tellurium (Te) in P212121
functional: rev-vdW-DF2
remark: doubtful
E − E(P41): -18.11 meV atom⁻¹